First-principles data

A metal with a share of the trapped electrons at interstitial H (charge -1; with two electrons trapped on metals) in In-Ga-Zn oxide (amorphous, 1:1:2 metal atomic ratio) was studied in LAK on r²SCAN geometries (remark: such values missed their lab check, which had only other elements; a learned potential made the glass; some sites may ionize in a larger cell; some sites aren't minima in HSE06; most sites include a lasting rearrangement of the glass; most sites are probably less stable than at charge +1), where its size of the quadrupole coupling C_Q of ¹¹⁵In (mean over 20 sites where that is In) equals 307 MHz, its size of the quadrupole coupling C_Q of ¹¹⁵In (lowest of 20 sites where that is In) equals 102 MHz, its size of the quadrupole coupling C_Q of ¹¹⁵In (highest of 20 sites where that is In) equals 420 MHz, its scatter (1σ) of the size of the quadrupole coupling C_Q of ¹¹⁵In (over 20 sites where that is In) equals 96 MHz, its size of the quadrupole coupling C_Q of ¹¹⁵In (mean over the 8 sites where it's bonded to 3 O) equals 337 MHz and its size of the quadrupole coupling C_Q of ¹¹⁵In (mean over the 9 sites where it's bonded to 4 O) equals 319 MHz.
A metal with a share of the trapped electrons at an O vacancy (charge 0) in InGaZnO₄ quenched into the amorphous state at 270 K ps⁻¹ was studied in DFT-r2SCAN (remark: such values missed their lab check, which had only other elements; a learned potential made the glass; some sites aren't minima in HSE06; some sites include a lasting rearrangement of the glass), where its size of the quadrupole coupling C_Q of ¹¹⁵In (mean over 28 sites where that is In) equals 242 MHz, its size of the quadrupole coupling C_Q of ¹¹⁵In (lowest of 28 sites where that is In) equals 122 MHz, its size of the quadrupole coupling C_Q of ¹¹⁵In (highest of 28 sites where that is In) equals 395 MHz, its scatter (1σ) of the size of the quadrupole coupling C_Q of ¹¹⁵In (over 28 sites where that is In) equals 82 MHz, its size of the quadrupole coupling C_Q of ¹¹⁵In (mean over the 5 sites where it's bonded to 3 O) equals 309 MHz and its size of the quadrupole coupling C_Q of ¹¹⁵In (mean over the 16 sites where it's bonded to 4 O) equals 225 MHz.
A metal with a share of the trapped electrons at an O vacancy (charge 0) in In-Ga-Zn oxide (amorphous, 5:1:3 metal atomic ratio) was studied in LAK on r²SCAN geometries (remark: such values missed their lab check, which had only other elements; a learned potential made the glass; some sites may ionize in a larger cell; some sites aren't minima in HSE06), where its size of the quadrupole coupling C_Q of ¹¹⁵In (mean over the 6 sites where it's bonded to 5 O) equals 179 MHz.
Within DFT-r2SCAN, the nearest metal to an H on metal at an O vacancy holding two H (charge 0) in amorphous InZnO_x (In/Zn = 1/1) (remark: such values missed their lab check, which had only other elements; a learned potential made the glass; most sites include a lasting rearrangement of the glass) is found to have a size of the quadrupole coupling C_Q of ¹¹⁵In (mean over 5 sites where that is In) of 265 MHz, a size of the quadrupole coupling C_Q of ¹¹⁵In (lowest of 5 sites where that is In) of 102 MHz, a size of the quadrupole coupling C_Q of ¹¹⁵In (highest of 5 sites where that is In) of 396 MHz and a scatter (1σ) of the size of the quadrupole coupling C_Q of ¹¹⁵In (over 5 sites where that is In) of 109 MHz.
Within DFT-r2SCAN, a metal with a share of the trapped electrons at interstitial H (charge -1; with two electrons trapped on metals) in In-Ga-Zn oxide (amorphous, 1:4:1 metal atomic ratio) (remark: such values missed their lab check, which had only other elements; a learned potential made the glass; some sites may ionize in a larger cell; most sites include a lasting rearrangement of the glass; most sites are probably less stable than at charge +1) is found to have a size of the quadrupole coupling C_Q of ¹¹⁵In (mean over 9 sites where that is In) of 327 MHz, a size of the quadrupole coupling C_Q of ¹¹⁵In (lowest of 9 sites where that is In) of 171 MHz, a size of the quadrupole coupling C_Q of ¹¹⁵In (highest of 9 sites where that is In) of 496 MHz and a scatter (1σ) of the size of the quadrupole coupling C_Q of ¹¹⁵In (over 9 sites where that is In) of 97 MHz.
Within HSE06 on r²SCAN geometries, the metal atom (of those within 4 Å) whose 1s level changes most at an O vacancy (charge +2) in In-Ga-Zn oxide (amorphous, 5:1:6 metal atomic ratio) (remark: such values missed their lab check, which had only other elements; a learned potential made the glass; some sites aren't minima in HSE06; some sites include a lasting rearrangement of the glass) is found to have a size of the quadrupole coupling C_Q of ¹¹⁵In (mean over 8 sites where that is In) of 347 MHz, a size of the quadrupole coupling C_Q of ¹¹⁵In (lowest of 8 sites where that is In) of 184 MHz, a size of the quadrupole coupling C_Q of ¹¹⁵In (highest of 8 sites where that is In) of 626 MHz, a scatter (1σ) of the size of the quadrupole coupling C_Q of ¹¹⁵In (over 8 sites where that is In) of 151 MHz, a size of the quadrupole coupling C_Q of ¹¹⁵In (mean over the 4 sites where it's bonded to 4 O) of 436 MHz and a size of the quadrupole coupling C_Q of ¹¹⁵In (mean over the 3 sites where it's bonded to 5 O) of 256 MHz.
A metal with a share of the trapped electrons at an O vacancy (charge 0) in amorphous InZnO_x (In/Zn = 5/1) was studied in HSE06 on r²SCAN geometries (remark: such values missed their lab check, which had only other elements; a learned potential made the glass; most sites may ionize in a larger cell; some sites aren't minima in HSE06; some sites include a lasting rearrangement of the glass), where its size of the quadrupole coupling C_Q of ¹¹⁵In (mean over 10 sites where that is In) equals 251 MHz, its size of the quadrupole coupling C_Q of ¹¹⁵In (lowest of 10 sites where that is In) equals 159 MHz, its size of the quadrupole coupling C_Q of ¹¹⁵In (highest of 10 sites where that is In) equals 367 MHz, its scatter (1σ) of the size of the quadrupole coupling C_Q of ¹¹⁵In (over 10 sites where that is In) equals 73 MHz, its size of the quadrupole coupling C_Q of ¹¹⁵In (mean over the 3 sites where it's bonded to 3 O) equals 259 MHz and its size of the quadrupole coupling C_Q of ¹¹⁵In (mean over the 3 sites where it's bonded to 4 O) equals 242 MHz.
The metal atom (of those within 4 Å) whose 1s level changes most at interstitial H (charge +1) in amorphous In-Ga-Zn oxide (In:Ga:Zn = 10:1:1) was studied in HSE06 on r²SCAN geometries (remark: such values missed their lab check, which had only other elements; a learned potential made the glass; some sites aren't minima in HSE06; some sites include a lasting rearrangement of the glass), where its size of the quadrupole coupling C_Q of ¹¹⁵In (mean over 10 sites where that is In) equals 205 MHz, its size of the quadrupole coupling C_Q of ¹¹⁵In (lowest of 10 sites where that is In) equals 79 MHz, its size of the quadrupole coupling C_Q of ¹¹⁵In (highest of 10 sites where that is In) equals 301 MHz, its scatter (1σ) of the size of the quadrupole coupling C_Q of ¹¹⁵In (over 10 sites where that is In) equals 82 MHz, its size of the quadrupole coupling C_Q of ¹¹⁵In (mean over the 3 sites where it's bonded to 5 O) equals 258 MHz and its size of the quadrupole coupling C_Q of ¹¹⁵In (mean over the 6 sites where it's bonded to 6 O) equals 173 MHz.
Within DFT-r2SCAN, a metal with a share of the trapped electrons at interstitial H (charge -1; with two electrons trapped on metals) in In-Ga-Zn oxide (amorphous, 1:2:1 metal atomic ratio) (remark: such values missed their lab check, which had only other elements; a learned potential made the glass; some sites may ionize in a larger cell; most sites include a lasting rearrangement of the glass; most sites are probably less stable than at charge +1) is found to have a size of the quadrupole coupling C_Q of ¹¹⁵In (mean over 14 sites where that is In) of 328 MHz, a size of the quadrupole coupling C_Q of ¹¹⁵In (lowest of 14 sites where that is In) of 205 MHz, a size of the quadrupole coupling C_Q of ¹¹⁵In (highest of 14 sites where that is In) of 451 MHz, a scatter (1σ) of the size of the quadrupole coupling C_Q of ¹¹⁵In (over 14 sites where that is In) of 69 MHz, a size of the quadrupole coupling C_Q of ¹¹⁵In (mean over the 5 sites where it's bonded to 3 O) of 373 MHz and a size of the quadrupole coupling C_Q of ¹¹⁵In (mean over the 7 sites where it's bonded to 4 O) of 307 MHz.
The metal atom (of those within 4 Å) whose 1s level changes most at interstitial H (charge +1) in amorphous InGaO_x (In/Ga = 2/1) was studied in HSE06 on r²SCAN geometries (remark: such values missed their lab check, which had only other elements; a learned potential made the glass; some sites include a lasting rearrangement of the glass), where its size of the quadrupole coupling C_Q of ¹¹⁵In (mean over 6 sites where that is In) equals 254 MHz, its size of the quadrupole coupling C_Q of ¹¹⁵In (lowest of 6 sites where that is In) equals 150 MHz, its size of the quadrupole coupling C_Q of ¹¹⁵In (highest of 6 sites where that is In) equals 380 MHz and its scatter (1σ) of the size of the quadrupole coupling C_Q of ¹¹⁵In (over 6 sites where that is In) equals 94 MHz.
The nearest metal to an H on metal at an O vacancy holding one H (charge -1; with two electrons trapped on metals) in In-Ga-Zn oxide (amorphous, 2:1:1 metal atomic ratio) was studied in LAK on r²SCAN geometries (remark: such values missed their lab check, which had only other elements; a learned potential made the glass; most sites may ionize in a larger cell; some sites include a lasting rearrangement of the glass; most sites are probably less stable than at charge +1), where its size of the quadrupole coupling C_Q of ¹¹⁵In (mean over 4 sites where that is In) equals 311 MHz, its size of the quadrupole coupling C_Q of ¹¹⁵In (lowest of 4 sites where that is In) equals 154 MHz, its size of the quadrupole coupling C_Q of ¹¹⁵In (highest of 4 sites where that is In) equals 413 MHz and its scatter (1σ) of the size of the quadrupole coupling C_Q of ¹¹⁵In (over 4 sites where that is In) equals 119 MHz.
A metal with a share of the trapped electrons at an O vacancy holding one H (charge -1; with two electrons trapped on metals) in amorphous InGaO_x (In/Ga = 1/1) was studied in HSE06 on r²SCAN geometries (remark: such values missed their lab check, which had only other elements; a learned potential made the glass; some sites may ionize in a larger cell; most sites are probably less stable than at charge +1), where its size of the quadrupole coupling C_Q of ¹¹⁵In (mean over 13 sites where that is In) equals 305 MHz, its size of the quadrupole coupling C_Q of ¹¹⁵In (lowest of 13 sites where that is In) equals 135 MHz, its size of the quadrupole coupling C_Q of ¹¹⁵In (highest of 13 sites where that is In) equals 532 MHz, its scatter (1σ) of the size of the quadrupole coupling C_Q of ¹¹⁵In (over 13 sites where that is In) equals 117 MHz, its size of the quadrupole coupling C_Q of ¹¹⁵In (mean over the 4 sites where it's bonded to 4 O) equals 281 MHz and its size of the quadrupole coupling C_Q of ¹¹⁵In (mean over the 4 sites where it's bonded to 5 O) equals 206 MHz.
Within DFT-r2SCAN, the nearest metal to an H on metal at an O vacancy holding one H (charge -1; with two electrons trapped on metals) in amorphous In-Ga-Zn oxide (In:Ga:Zn = 4:1:1) (remark: such values missed their lab check, which had only other elements; a learned potential made the glass; most sites may ionize in a larger cell; some sites include a lasting rearrangement of the glass; most sites are probably less stable than at charge +1) is found to have a size of the quadrupole coupling C_Q of ¹¹⁵In (mean over 4 sites where that is In) of 230 MHz, a size of the quadrupole coupling C_Q of ¹¹⁵In (lowest of 4 sites where that is In) of 113 MHz, a size of the quadrupole coupling C_Q of ¹¹⁵In (highest of 4 sites where that is In) of 389 MHz and a scatter (1σ) of the size of the quadrupole coupling C_Q of ¹¹⁵In (over 4 sites where that is In) of 120 MHz.
Within HSE06 on r²SCAN geometries, the metal atom (of those within 4 Å) whose 1s level changes most at an O vacancy (charge +2) in amorphous In-Zn oxide (In:Zn = 2:1) (remark: such values missed their lab check, which had only other elements; a learned potential made the glass; some sites include a lasting rearrangement of the glass) is found to have a size of the quadrupole coupling C_Q of ¹¹⁵In (mean over 5 sites where that is In) of 239 MHz, a size of the quadrupole coupling C_Q of ¹¹⁵In (lowest of 5 sites where that is In) of 178 MHz, a size of the quadrupole coupling C_Q of ¹¹⁵In (highest of 5 sites where that is In) of 367 MHz and a scatter (1σ) of the size of the quadrupole coupling C_Q of ¹¹⁵In (over 5 sites where that is In) of 74 MHz.
Within DFT-r2SCAN, the metal atom (of those within 4 Å) whose 1s level changes most at an O vacancy (charge +2) in In-Ga-Zn oxide (amorphous, 3:2:1 metal atomic ratio) (remark: such values missed their lab check, which had only other elements; a learned potential made the glass) is found to have a size of the quadrupole coupling C_Q of ¹¹⁵In (mean over 4 sites where that is In) of 273 MHz, a size of the quadrupole coupling C_Q of ¹¹⁵In (lowest of 4 sites where that is In) of 191 MHz, a size of the quadrupole coupling C_Q of ¹¹⁵In (highest of 4 sites where that is In) of 330 MHz and a scatter (1σ) of the size of the quadrupole coupling C_Q of ¹¹⁵In (over 4 sites where that is In) of 62 MHz.
A metal with a share of the trapped electrons at interstitial H (charge -1; with two electrons trapped on metals) in In-Ga-Zn oxide (amorphous, 3:1:1 metal atomic ratio) was studied in HSE06 on r²SCAN geometries (remark: such values missed their lab check, which had only other elements; a learned potential made the glass; most sites may ionize in a larger cell; most sites include a lasting rearrangement of the glass; most sites are probably less stable than at charge +1), where its size of the quadrupole coupling C_Q of ¹¹⁵In (mean over the 5 sites where it's bonded to 5 O) equals 192 MHz.
Within LAK on r²SCAN geometries, a metal with a share of the trapped electrons at an O vacancy (charge 0) in In-Ga-Zn oxide (amorphous, 3:1:2 metal atomic ratio) (remark: such values missed their lab check, which had only other elements; a learned potential made the glass; some sites may ionize in a larger cell; some sites include a lasting rearrangement of the glass) is found to have a size of the quadrupole coupling C_Q of ¹¹⁵In (mean over 21 sites where that is In) of 246 MHz, a size of the quadrupole coupling C_Q of ¹¹⁵In (lowest of 21 sites where that is In) of 100 MHz, a size of the quadrupole coupling C_Q of ¹¹⁵In (highest of 21 sites where that is In) of 571 MHz, a scatter (1σ) of the size of the quadrupole coupling C_Q of ¹¹⁵In (over 21 sites where that is In) of 118 MHz, a size of the quadrupole coupling C_Q of ¹¹⁵In (mean over the 5 sites where it's bonded to 3 O) of 339 MHz and a size of the quadrupole coupling C_Q of ¹¹⁵In (mean over the 9 sites where it's bonded to 4 O) of 265 MHz.
A metal with a share of the trapped electrons at interstitial H (charge -1; with two electrons trapped on metals) in In-Ga-Zn oxide (amorphous, 4:2:3 metal atomic ratio) was studied in DFT-r2SCAN (remark: such values missed their lab check, which had only other elements; a learned potential made the glass; most sites may ionize in a larger cell; some sites include a lasting rearrangement of the glass; most sites are probably less stable than at charge +1), where its size of the quadrupole coupling C_Q of ¹¹⁵In (mean over 28 sites where that is In) equals 257 MHz, its size of the quadrupole coupling C_Q of ¹¹⁵In (lowest of 28 sites where that is In) equals 74 MHz, its size of the quadrupole coupling C_Q of ¹¹⁵In (highest of 28 sites where that is In) equals 418 MHz, its scatter (1σ) of the size of the quadrupole coupling C_Q of ¹¹⁵In (over 28 sites where that is In) equals 96 MHz, its size of the quadrupole coupling C_Q of ¹¹⁵In (mean over the 8 sites where it's bonded to 3 O) equals 329 MHz and its size of the quadrupole coupling C_Q of ¹¹⁵In (mean over the 15 sites where it's bonded to 4 O) equals 259 MHz.
Within HSE06 on r²SCAN geometries, the metal atom (of those within 4 Å) whose 1s level changes most at an O vacancy (charge +2) in In-Ga-Zn oxide (amorphous, 2:1:2 metal atomic ratio) (remark: such values missed their lab check, which had only other elements; a learned potential made the glass; some sites include a lasting rearrangement of the glass) is found to have a size of the quadrupole coupling C_Q of ¹¹⁵In (mean over 9 sites where that is In) of 339 MHz, a size of the quadrupole coupling C_Q of ¹¹⁵In (lowest of 9 sites where that is In) of 235 MHz, a size of the quadrupole coupling C_Q of ¹¹⁵In (highest of 9 sites where that is In) of 675 MHz, a scatter (1σ) of the size of the quadrupole coupling C_Q of ¹¹⁵In (over 9 sites where that is In) of 137 MHz, a size of the quadrupole coupling C_Q of ¹¹⁵In (mean over the 3 sites where it's bonded to 4 O) of 413 MHz and a size of the quadrupole coupling C_Q of ¹¹⁵In (mean over the 4 sites where it's bonded to 5 O) of 306 MHz.
Within HSE06 on r²SCAN geometries, a metal with a share of the trapped electrons at an O vacancy holding one H (charge -1; with two electrons trapped on metals) in amorphous In-Ga-Zn oxide (In:Ga:Zn = 2:1:3) (remark: such values missed their lab check, which had only other elements; a learned potential made the glass; some sites may ionize in a larger cell; some sites include a lasting rearrangement of the glass; most sites are probably less stable than at charge +1) is found to have a size of the quadrupole coupling C_Q of ¹¹⁵In (mean over 8 sites where that is In) of 367 MHz, a size of the quadrupole coupling C_Q of ¹¹⁵In (lowest of 8 sites where that is In) of 237 MHz, a size of the quadrupole coupling C_Q of ¹¹⁵In (highest of 8 sites where that is In) of 595 MHz and a scatter (1σ) of the size of the quadrupole coupling C_Q of ¹¹⁵In (over 8 sites where that is In) of 127 MHz.
The nearest metal to an H on metal at interstitial H (charge -1) in amorphous In-Ga-Zn oxide (In:Ga:Zn = 1:3:2) was studied in HSE06 on r²SCAN geometries (remark: such values missed their lab check, which had only other elements; a learned potential made the glass; some sites include a lasting rearrangement of the glass; most sites probably have a lower form), where its size of the quadrupole coupling C_Q of ¹¹⁵In (mean over 4 sites where that is In) equals 271 MHz, its size of the quadrupole coupling C_Q of ¹¹⁵In (lowest of 4 sites where that is In) equals 83 MHz, its size of the quadrupole coupling C_Q of ¹¹⁵In (highest of 4 sites where that is In) equals 400 MHz and its scatter (1σ) of the size of the quadrupole coupling C_Q of ¹¹⁵In (over 4 sites where that is In) equals 136 MHz.